- U3Co2Ga3 (Cmcm, #63): r2SCAN meta-GGA total magnetic moment per atom 0.79 μ_B/atom
- LiCoGaH5 (P2_1/m, #11): r2SCAN meta-GGA total magnetic moment per atom 0.00 μ_B/atom
- Ta9C8O2 (R-3m, #166): r²SCAN+rVV10 volume per atom 11.3 Å^3/atom
- Dy2O3 (P-3m1): HSE06 hybrid DFT (remark: 4f levels left out) calculated lowest direct bandgap 6.13 eV; vs experiment: Dy2O3 (Ia-3): band gap 5.0 eV
- rammelsbergite (nickel diarsenide) (Pnnm, #58): r2SCAN meta-GGA density 7.10 g/cc, energy above the lowest-energy combination of other phases -55 meV atom⁻¹, atomization energy per atom 3.74 eV atom⁻¹, D(EF) 0.39 per eV per atom; vs experiment: density 7.1 g/cm³ (rammelsbergite, specific gravity of natural mineral, ±0.1)
- Nd2TeS2 (P-3m1): DFT (PBE) (remark: 4f levels left out) calculated lowest direct bandgap 1.96 eV
- BaZnAl (Pnma, #62): DFT-LDA heat of formation -0.23 eV atom⁻¹
- potassium hexachloromolybdate(IV) (I4/mmm, #139): r²SCAN+U density 2.64 g/cc, energy above the lowest-energy combination of other phases -42 meV atom⁻¹
- TbNiPtGe (Pna21): DFT (PBE) heat of formation -0.83 eV atom⁻¹
- MgFeF6 (P4_2nm, #102), element: Li: r²SCAN+U mean binding energy of lithium atoms occupying interstitial voids 6.82 eV atom⁻¹, average open-circuit voltage (OCV) for Li insertion 6.82 V, volumetric strain ΔV/V0 due to filling with Li -0.5 %, lithium uptake in atoms per formula unit 1, energy of the Li-filled structure relative to competing phases -11 meV atom⁻¹
- BeCr2S4 (Imma, #74): r2SCAN meta-GGA (remark: the magnetic order is undecided) total magnetic moment per atom 0.00 μ_B/atom
- GaZr4Se8 (F-43m, #216): DFT (PBE) calculated E_gap 0.00 eV